According to r2SCAN, monoclinic Ba2SrRe2N6 (C2/m) has a Re–N nearest-neighbor distance of 1.77 Å, a Sr–N nearest-neighbor distance of 2.55 Å and a Ba–N nearest-neighbor distance of 2.87 Å.
At the r2SCAN level, monoclinic K3Cd2PuO6 (C2/m) shows a Pu–O nearest-neighbor distance of 2.16 Å, a Cd–O nearest-neighbor distance of 2.35 Å and a K–O nearest-neighbor distance of 2.67 Å.
According to r2SCAN+rVV10, hydrohalite (NaCl·2H2O) has an O–H nearest-neighbor distance of 0.97 Å, a H–Cl nearest-neighbor distance of 2.18 Å and a Na–O nearest-neighbor distance of 2.35 Å.
According to r2SCAN, orthorhombic Sr3Pd6Sb5 (Pmmn) has a Pd–Sb nearest-neighbor distance of 2.67 Å, a nearest-neighbour spacing d(Pd–Pd) of 2.81 Å, a Sr–Sb nearest-neighbor distance of 3.33 Å and a Sr–Pd nearest-neighbor distance of 3.35 Å.